| Formula | Space group | Method | Remark | Mixing energy relative to Fr₂CuAgO₄ and Fr₂CuAgS₄ in the Amm2 structure [meV atom⁻¹] |
|---|---|---|---|---|
| Fr₂CuAgSO₃ | Cm | HSE | doubtful: the cell and its end members may not have kept one structure | 51.50 |
| Fr₂CuAgS₃O | Cm | SCAN | doubtful: it includes the strain energy of another functional's geometry | 24.81 |